* pristine amorphous HfO2, tetrakis(dimethylamido)hafnium adsorbed, in-plane cell area 1.19 nm², pressure of the gas 10 Pa: transition-state theory on ωB97M-V//r2SCAN+rVV10 (remark: not checked against measurements; one patch of a glass that a learned potential made; the adsorbed molecule has a nearly broken bond) base-10 logarithm of the equilibrium fractional coverage of the intact adsorbate at 250 °C, without reactions 0.0
* bare Cu(111) surface, RuO4 adsorbed on a full inhibitor layer of butanoic acid (bound by nPrCOOH → C4H7O2* + ½ H2; 6.1 per nm²), in-plane cell area 1.48 nm², pressure of the gas 10 Pa: transition-state theory on rev-vdW-DF2//r2SCAN+rVV10 (remark: not checked against measurements; it binds more strongly between the inhibitors; the adsorbed precursor is ionized, so this holds only at about one per cell; with estimated vibrations) base-10 logarithm of the equilibrium fractional coverage of the intact adsorbate at 250 °C, without reactions -6.9
* a-SiO2 with an OH site density of 4.1 sites/nm², MoO2Cl2 adsorbed on a full inhibitor layer of trimethoxy(propyl)silane (bound by Si(nPr)(OMe)3 + H* → SiC5H13O2* + CH4O; 2.8 per nm²), in-plane cell area 1.45 nm², pressure of the gas 10 Pa: transition-state theory on optB88-vdW//r2SCAN+rVV10 (remark: not checked against measurements; one patch of a glass that a learned potential made; the slab has a lower form; with estimated vibrations) base-10 logarithm of the equilibrium fractional coverage of the intact adsorbate at 400 °C, without reactions -9.6
* hydroxylated (-111) surface of monoclinic ZrO2, with 4.5 bridging OH groups per nm², MoCl5 adsorbed on a full inhibitor layer of bis(dimethylamino)dimethylsilane (bound by SiMe2(NMe2)2 + H* → SiC4H12N* + C2H7N; 2.3 per nm²), less one molecule per cell,, in-plane cell area 1.33 nm², pressure of the gas 10 Pa: transition-state theory on ωB97M-V//r2SCAN+rVV10 (remark: not checked against measurements; with estimated vibrations) base-10 logarithm of the equilibrium fractional coverage of the intact adsorbate at 400 °C, without reactions 0.0
* Cu2O(100) with a bridging OH density of 5.6 nm⁻², as a model of the native oxide on Cu, MoCl5 adsorbed on a full inhibitor layer of (dimethylamino)trimethylsilane (bound by SiMe3(NMe2) + H* → SiC3H9* + C2H7N; 2.8 per nm²), in-plane cell area 1.43 nm², pressure of the gas 10 Pa: transition-state theory on HSE06-D3(BJ)//r2SCAN+rVV10 (remark: not checked against measurements; its electronic state is in doubt; the adsorbed precursor is ionized, so this holds only at about one per cell; with estimated vibrations) base-10 logarithm of the equilibrium fractional coverage of the intact adsorbate at 400 °C, without reactions -7.5
* 4H-SiC(0001) slab with every top-layer silicon atom terminated by one OH group, HfCl4 adsorbed, in-plane cell area 0.98 nm², pressure of the gas 10 Pa: transition-state theory on r2SCAN+rVV10 (remark: not checked against measurements; on the hexagonally stacked one of this polytype's two terraces) base-10 logarithm of the equilibrium fractional coverage of the intact adsorbate at 250 °C, without reactions -3.6
* bare TiN(100), Hf(NO3)4 adsorbed, 1.16 nm² cell, gas at 10 Pa: transition-state theory on optB88-vdW//r2SCAN+rVV10 (remark: not checked against measurements; a lower, reacted state exists; the adsorbed molecule has a nearly broken bond) base-10 logarithm of the equilibrium fractional coverage of the intact adsorbate at 250 °C, without reactions 0.0
* bare W(110) surface, H2O adsorbed on a full inhibitor layer of ethanol (bound by EtOH → C2H5O* + ½ H2; 6.7 per nm²), in-plane cell area 1.48 nm², pressure of the gas 10 Pa: transition-state theory on r2SCAN+rVV10 (remark: this method missed its lab check on layers' densities and losses; includes a rearrangement of the surface) base-10 logarithm of the equilibrium fractional coverage of the intact adsorbate at 250 °C, without reactions -7.6
* bare Ru(0001), isopropoxodimethylaluminium adsorbed on a full inhibitor layer of butanethiol (bound by BuSH → C4H9S* + ½ H2; 5.7 per nm²), 1.57 nm² cell, gas at 10 Pa: transition-state theory on rev-vdW-DF2//r2SCAN+rVV10 (remark: not checked against measurements; with estimated vibrations) base-10 logarithm of the equilibrium fractional coverage of the intact adsorbate at 250 °C, without reactions -10.7
* amorphous TiO2 with 4.1 OH per nm², H2O adsorbed on a full inhibitor layer of trimethoxy(propyl)silane (bound by Si(nPr)(OMe)3 + H* → SiC5H13O2* + CH4O; 2.0 per nm²), 1.46 nm² cell, gas at 10 Pa: transition-state theory on HSE06-D3(BJ)//r2SCAN+rVV10 (remark: r2SCAN+rVV10 missed its lab check on layers' densities and losses; one patch of a glass that a learned potential made; the reference surface relaxed to a lower form) base-10 logarithm of the equilibrium fractional coverage of the intact adsorbate at 250 °C, without reactions -4.9
* amorphous Ta2O5 at 4.7 OH per nm² with surface O-MoO2Cl* formed via O-H* + MoO2Cl2 → O-MoO2Cl* + HCl, H2 adsorbed, in-plane cell area 1.27 nm², pressure of the gas 10 Pa: transition-state theory on optB88-vdW//r2SCAN+rVV10 (remark: not checked against measurements; one patch of a glass that a learned potential made; the precursor's own reaction is doubtful; the reference surface relaxed to a lower form; the slab has a lower form) base-10 logarithm of the equilibrium fractional coverage of the intact adsorbate at 250 °C, without reactions -7.8
* Mo native oxide, modeled as a-MoO3 with 4.1 OH/nm², H2O adsorbed on a full inhibitor layer of aniline (bound by aniline + OH* → C6H6N* + H2O; 2.7 per nm²), in-plane cell area 1.46 nm², pressure of the gas 10 Pa: transition-state theory on rev-vdW-DF2//r2SCAN+rVV10 (remark: r2SCAN+rVV10 missed its lab check on layers' densities and losses; one patch of a glass that a learned potential made) base-10 logarithm of the equilibrium fractional coverage of the intact adsorbate at 250 °C, without reactions -8.4